Simulation summary

We ran r2SCAN on an O atom (bonded to 1 In, 1 Ga and 1 Zn; 2.91 Å from the defect) at interstitial H (charge -1; as H on metal; nearest metals Zn at 1.6 Å, Zn at 1.7 Å, Zn at 2.9 Å, Zn at 3.1 Å and In at 3.3 Å) in low-density amorphous InGaZnO4 (5.53 g/cm³) (remark: not checked against measurements; a learned potential made the glass; usually not the lowest form at this charge; without the cell's charged background, about 0.2 eV higher per unit of positive charge; with the core hole its sign may differ) and found that its initial-state chemical shift of the O 1s binding energy from its mean in the defect-free film is -0.78 eV and its initial-state O 1s core-level binding energy shift relative to the same atom in the defect-free structure is -0.24 eV.